r2SCAN+U predicts that tavorite lithium nickel fluorosulfate has a net spin moment of 0.00 μB/atom.
r2SCAN meta-GGA predicts that ScZr2TiCo2 (#72) has a Sc 3d orbital occupancy per atom of 2.0, a normalized first moment of the occupied Sc 3d projected density of states about EF of -1.56 eV, a Zr 4d orbital occupancy per atom of 3.2, a normalized first moment of the occupied Zr 4d projected density of states about EF of -1.68 eV, a Ti 3d orbital occupancy per atom of 2.9 and a normalized first moment of the occupied Ti 3d projected density of states about EF of -1.71 eV.
r2SCAN meta-GGA predicts that AcNi3Cu2 (#191) has an imaginary part of the dielectric constant due to interband transitions at 0.5 eV of 26, an imaginary part of the dielectric constant due to interband transitions at 0.75 eV of 48, an imaginary part of the dielectric constant due to interband transitions at 1 eV of 42, an imaginary part of the dielectric constant due to interband transitions at 1.25 eV of 35, an imaginary part of the dielectric constant due to interband transitions at 1.5 eV of 30 and an imaginary part of the dielectric constant due to interband transitions at 2 eV of 21.
r2SCAN+rVV10 predicts that La6Ge2BiSe3 (#12) has a mean imaginary dielectric constant ε₂ due to interband transitions at wavelengths of 800 to 2500 nm of 6.0.
r2SCAN+rVV10 gives C30H14CuF8O4 (#2) a Cu 3d orbital occupancy per atom of 9.2, a normalized first moment of the occupied Cu 3d projected density of states about the VBM of -2.36 eV, a H 1s orbital occupancy per atom of 0.7, a normalized first moment of the occupied H 1s projected density of states about the VBM of -6.06 eV, a C 2p orbital occupancy per atom of 2.6 and a normalized first moment of the occupied C 2p projected density of states about the VBM of -5.27 eV.
r2SCAN meta-GGA gives Ba2CaBiO5 (#36) a daylight transmittance of a 10 nm film of 92 %, a width of the hyperbolic region of 0.77 eV and a mean imaginary dielectric constant ε₂ due to interband transitions at wavelengths of 800 to 2500 nm of 0.29.
r2SCAN+U gives Ra2CoB6O12 (#148) a nearest-neighbour B–O distance of 1.32 angstrom, a nearest-neighbour Co–O distance of 2.15 angstrom and a nearest-neighbour Ra–O distance of 2.82 angstrom.
r2SCAN meta-GGA predicts that Ca6In5 (#71) has a nearest-neighbour Ca–In distance of 3.27 angstrom.
r2SCAN meta-GGA gives La2Ir4CuGa3 (#115) a La 5d orbital occupancy per atom of 2.0, a normalized first moment of the occupied La 5d projected density of states about EF of -2.87 eV, a La 4f orbital occupancy per atom of 0.2, a normalized first moment of the occupied La 4f projected density of states about EF of -1.88 eV, an Ir 5d orbital occupancy per atom of 8.1 and a normalized first moment of the occupied Ir 5d projected density of states about EF of -2.42 eV.
r2SCAN meta-GGA predicts that SrAu5Ge2 (Immm) has a nearest-neighbour Au–Ge distance of 2.49 angstrom and a nearest-neighbour Sr–Ge distance of 3.41 angstrom.
r2SCAN+U shifted to the HSE06 gap predicts that LiMn(SO4)F (#2) has a long-wavelength index of refraction of 1.58, an ion-clamped dielectric constant of 2.50, a RI at 589 nm of 1.59, a long-wavelength birefringence of 0.018, a refractive-index anisotropy at 589 nm of 0.018 and an Abbe coefficient of 73.
HSE06 hybrid DFT predicts that K3CeCr2O8 (#8) has a calculated Eg^dir of 1.74 eV.